InAlPSb (P3m1), (11-20) facet, slab thickness = 8.5 Å
functional: DFT (PBE)
specific surface energy: 0.22 J/m2

CdZnS2 (P3m1), (11-20) surface, 7.9 Å film
functional: PET-MAD-S 1.6 (machine-learned potential)
specific surface energy: 0.38 J/m2

Nb2CTe (Imm2), (100) surface, 9.6 Å film
functional: DFT (PBEsol)
remark: doubtful: it includes the strain energy of another functional's geometry
specific surface energy: 0.91 J/m2

IrPdGe (P4/nmm), (1 0 0) facet, slab thickness = 5.7 Å
functional: RPBE
remark: doubtful: it includes the strain energy of another functional's geometry
specific surface energy: 1.34 J/m2

tetrataenite (NiFe), (1 1 0) facet, slab thickness = 7.1 Å
functional: DFT (PBE)
specific surface energy: 2.37 J/m2

ScGaN₂ (P3m1), (11-20) facet, slab thickness = 6.7 Å
functional: PET-OMAD-S (machine-learned potential)
specific surface energy: 1.42 J/m2

PtCoOSe (R3m), (11-20) facet, slab thickness = 9.2 Å
functional: DFT (PBE)
remark: doubtful: it includes the strain energy of another functional's geometry
specific surface energy: 0.51 J/m2

CaMgTe₂ (P3m1), (11-20) facet, slab thickness = 4.7 Å
functional: PET-OMAD-S (machine-learned potential)
specific surface energy: 0.15 J/m2

TiNbN2 (I41/amd), (001) surface, 8.6 Å film
functional: r2SCAN meta-GGA
specific surface energy: 1.41 J/m2

TaW (Cmmm), (0 1 0) facet, slab thickness = 9.2 Å
functional: PET-OMAD-S (machine-learned potential)
specific surface energy: 2.96 J/m2

NbN (I41md), (110) surface, 9.3 Å film
functional: MACE-MPA-0+D3(BJ) (machine-learned potential)
specific surface energy: 3.32 J/m2

IrO₂ (Pa-3), (1 1 0) facet, slab thickness = 8.6 Å
functional: MACE-MPA-0 (machine-learned potential)
specific surface energy: 1.83 J/m2

In₂GaAs₃ (I-4m2), (1 0 0) facet, slab thickness = 8.3 Å
functional: PBEsol+D3
remark: doubtful: it includes the strain energy of another functional's geometry
specific surface energy: 0.74 J/m2

LaTiSi2 (Pmn21), (100) surface, 7.5 Å film
functional: PET-MAD-S 1.6 (machine-learned potential)
specific surface energy: 1.17 J/m2

bcc Fe, (0 0 1) facet, slab thickness = 9.8 Å
functional: optB88-vdW
remark: doubtful: it includes the strain energy of another functional's geometry
specific surface energy: 2.80 J/m2
observed: Fe (Im-3m): mean surface energy 1.95 J/m² (in ultra high vacuum or helium)

NbMoN₂ (P-6m2), (11-20) facet, slab thickness = 8.8 Å
functional: SevenNet-l3i5 (machine-learned potential)
specific surface energy: 1.25 J/m2

Hg₅SSe₄ (R3m), (11-20) facet, slab thickness = 8.6 Å
functional: DFT (PBEsol)
specific surface energy: 0.18 J/m2

LiAg₂ (P2/m), (0 0 1) facet, slab thickness = 20.2 Å
functional: optB86b-vdW
remark: doubtful: it includes the strain energy of another functional's geometry
specific surface energy: 0.88 J/m2

AlNbN2 (R-3m), (11-20) surface, 7.2 Å film
functional: DFT (PBE)
remark: doubtful: it includes the strain energy of another functional's geometry
specific surface energy: 2.72 J/m2

Fe₂CoCu (Pmmm), (1 1 0) facet, slab thickness = 6.0 Å
functional: EAM (force field)
specific surface energy: 1.50 J/m2

Hf₃Zr₂TiN₆ (C2/m), (1 0 0) facet, slab thickness = 4.7 Å
functional: DFT (PBE)
remark: doubtful: it includes the strain energy of another functional's geometry
specific surface energy: 2.74 J/m2

PtSb₂ (P-3m1), (10-10) facet, slab thickness = 13.8 Å
functional: optB88-vdW
remark: doubtful: it includes the strain energy of another functional's geometry
specific surface energy: 0.77 J/m2

Ga₅AlN₆ (P31m), (10-10) facet, slab thickness = 14.3 Å
functional: PET-OMAD-S+D3(BJ) (machine-learned potential)
specific surface energy: 2.28 J/m2

L12 Pd3Fe (Pm-3m), (111) surface, 6.6 Å film
functional: DFT (PBE)
remark: doubtful: it includes the strain energy of another functional's geometry
specific surface energy: 1.57 J/m2